DFT results

AlN (hexagonal, P63mc) with 6.25% C occupancy on the Al site (3.0×10²¹ cm⁻³) (periodic array of neutral dopants, at the undoped r2SCAN lattice, site symmetry m, no spin-orbit coupling) was studied in TASK on r2SCAN geometries (remark: not checked against measurements), where its computed mean energy of the minority-spin impurity band in the gap (above the valence band edge) equals 0.65 eV, its computed bottom of the minority-spin impurity band in the gap (above the valence band edge) equals 0.33 eV, its computed top of the minority-spin impurity band in the gap (above the valence band edge) equals 0.81 eV, its filling of the minority-spin impurity band in the gap equals 100 %, its share on C of the minority-spin impurity band in the gap equals 2 % and its share on C's neighbors of the minority-spin impurity band in the gap equals 70 %.